Task: estimate the DFT-r2SCAN result for Y₂Ir₃Ge₅ (yttrium iridium germanide) (P4/mnc).
Answer: total magnetic moment per atom 0.00 μB per atom

Q: What does DFT-r2SCAN give for Ga₆MoO₁₂ (gallium molybdenum oxide) (R3̄)?
A: The total magnetic moment per atom is 0.00 μB per atom.

Q: What does r2SCAN+rVV10 give for Sc₁₅Os₅C₁₉ (scandium osmium carbide) (P1̄)?
A: The total magnetic moment per atom is 0.00 μB per atom.

Q: What does DFT-r2SCAN give for the Ti-Ta compound TiTa₃ (Fm3̄m)?
A: The total magnetic moment per atom is 0.29 μB per atom.